Calculated properties

With GGA-PBEsol, we obtain for Ir7Ni (space group Fm-3m) a softest optical mode frequency at q = 0 (negative if unstable) of 92.64 1/cm.
With r²SCAN, we obtain for MgSnZnSe$_{3}$ (space group P3m1) an a of 3.953 Å, a unit-cell parameter c of 9.831 Å, a density of 5.559 g/cm³ and a mean nearest-neighbour (NN) spacing of 2.763 Å.